First-principles data

Task: estimate the r²SCAN result for CeTh3O8 (R-3m).
Answer: shear modulus μ 89 GPa and modulus of elasticity 233 GPa

Task: estimate the LDA result for PdSbSe (P213).
Answer: shear modulus μ 39 GPa and modulus of elasticity 106 GPa

Task: estimate the r2SCAN+rVV10 result for GeSi7 (P-43m).
Answer: shear modulus μ 67 GPa and modulus of elasticity 163 GPa

Q: What does r²SCAN give for Y3Ge3Si2 (Fdd2)?
A: The shear modulus μ is 57 GPa and the modulus of elasticity is 140 GPa.

Task: estimate the r²SCAN result for Sc4Mg3Cu (P4/mmm).
Answer: shear modulus μ 30 GPa and modulus of elasticity 77 GPa

Task: estimate the r²SCAN result for LaGaSe2 (Pm).
Answer: shear modulus μ 38 GPa and modulus of elasticity 95 GPa

Q: What does r²SCAN give for Mo3Zn3N (Fd-3m)?
A: The shear modulus μ is 124 GPa and the modulus of elasticity is 316 GPa.

Q: What does r2SCAN+rVV10 give for ilmenite-type CuVO3 (R-3)?
A: The shear modulus μ is 44 GPa and the modulus of elasticity is 122 GPa.

Q: What does r²SCAN give for Fe5Al4 (I4/mmm)?
A: The shear modulus μ is 61 GPa and the modulus of elasticity is 159 GPa.

Task: estimate the r²SCAN result for GaNb3N4 (Pm-3m).
Answer: shear modulus μ 72 GPa and modulus of elasticity 200 GPa

Task: estimate the r2SCAN+U result for Ca3FeMoO7 (Cm).
Answer: shear modulus μ 53 GPa and modulus of elasticity 140 GPa

Task: estimate the r2SCAN+rVV10 result for Sc2TaCo3 (Cmmm).
Answer: shear modulus μ 83 GPa and modulus of elasticity 209 GPa

Q: What does r2SCAN+rVV10 give for Ho4GaSe3 (I4/mmm)?
A: The shear modulus μ is 52 GPa and the modulus of elasticity is 129 GPa.

Task: estimate the r2SCAN+U result for ZnNiO2 (R-3m).
Answer: shear modulus μ 85 GPa and modulus of elasticity 225 GPa

Q: What does r²SCAN give for MgB2O4 (magnesium metaborate) (Pbcn)?
A: The shear modulus μ is 25 GPa and the modulus of elasticity is 67 GPa.

Task: estimate the r2SCAN+rVV10 result for Y2Bi (I4/mmm).
Answer: shear modulus μ 33 GPa and modulus of elasticity 82 GPa